{"compound": "TaIrTiAl", "space_group": "F-43m, no. 216", "method": "HSE06", "remark": "not the ground state", "E_f [eV/atom]": -0.71}
{"compound": "Ce3GaN", "space_group": "Pm-3m", "method": "MACE-MPA-0 (machine-learned potential)", "incompressibility [GPa]": 70}
{"compound": "zinc-blende beryllium monosulfide", "system": "-2% uniaxial strain along [001]", "method": "PET-OMat-S (machine-learned potential)", "V/N [A^3/atom]": 14.4}
{"compound": "BeCdZn2Se4", "space_group": "Pmm2, no. 25", "method": "PET-OMat-S (machine-learned potential)", "incompressibility [GPa]": 56}